GGA-PBE predicts that monoclinic GaAl3O6 (Cm) (ε_biax = +2% in the (100) plane) has an energy difference ΔE with respect to the unstrained lattice of 6.548 meV/atom and an average in-plane stress (tensile positive) of 5.324 GPa.
rev-vdW-DF2 gives rhombohedral GeSb2SeTe3 (R3m) (-2.25% [11-20] uniaxial strain) an average transverse strain of 0.752 %.
GGA-PBE predicts that trigonal LaBiSc2O6 (P-3m1) (remark: without LO-TO splitting) has a highest optical phonon frequency at Γ of 646 cm^-1.
GGA-PBE gives In2Al5As5Sb2 (R3m) (-2% biaxial strain in the (0001) plane) an average electron effective mass of 0.05 m₀.
DFT-LDA predicts that Sb4S3Te3 (C2/m) has a ΔEf of -0.16 eV atom⁻¹.
rev-vdW-DF2 predicts that SnCdO2 (Cmc21) (at 1 GPa) has a calculated minimum direct energy gap of 1.283 eV.
PBE+D3 gives orthorhombic Sn2CSi5 (Cmm2) (under an applied pressure of 4 GPa) a cell volume per atom of 19.8 Å3/atom.
PET-OMat-S (machine-learned potential) gives rhombohedral Zr3Sn3N8 (R-3m) a single-crystal elastic constant C44 of 75.55 GPa, a ν (Hill average) of 0.291, a longitudinal sound velocity vl (polycrystalline) of 6.657 km/s, a transverse sound velocity vt of the polycrystalline aggregate of 3.612 km/s and a Debye temperature from elastic wave velocities of 500.3 K.
GGA-PBE predicts that rhombohedral AuYTe2 (R3m) has a ΔEf of -0.75 eV atom⁻¹.
GGA-PBEsol predicts that rhombohedral GaAl2B2N5 (R3m) (R3m chemical order, 12% hetero-pairs) has a density of 4.054 g/cm3, a ⟨dNN⟩ of 1.694 Å, a lattice parameter a of 2.917 Å and a unit cell dimension c of 71.84 Å.
PET-OMat-S (machine-learned potential) predicts that rhombohedral Mg5S3SeTe (R3m) has a wavenumber of the lowest-lying optical phonon at the Brillouin zone centre (negative if imaginary) of 34.40 cm^-1.
GGA-PBEsol gives orthorhombic MoVSi2 (Cmmm) (remark: doubtful: it includes the strain energy of another functional's geometry) a ΔEf of -0.23 eV atom⁻¹.